Computed values

When near-interface Sn_Ga plus H in an a-SiO2/a-InGaZnO4 stack (0.2 Å from interface 1 on the amorphous InGaZnO4 side) is calculated with HSE (remark: one site in one model; not checked against measurements), the binding energy (positive if bound) relative to a free H atom (Fermi level at the VBM of amorphous InGaZnO4) is 5.30 eV, the binding energy (positive if bound) relative to a free H atom (Fermi level at mid-gap of amorphous InGaZnO4) is 3.98 eV and the binding energy (positive if bound) relative to a free H atom (Fermi level at the CBM of amorphous InGaZnO4) is 2.67 eV.
We ran HSE on near-interface Mg_Ga plus H in an a-Al2O3/a-InGaZnO4 stack (2.3 Å from interface 1 on the amorphous InGaZnO4 side) (remark: one site in one model; includes a wider rearrangement of the stack; not checked against measurements) and found that its binding energy (positive if bound) relative to a free H atom (charge +1 before and after) is 3.75 eV, its binding energy (positive if bound) relative to a free H atom (Fermi level at the VBM of amorphous InGaZnO4) is 5.67 eV and its binding energy (positive if bound) relative to a free H atom (Fermi level at mid-gap of amorphous InGaZnO4) is 4.41 eV.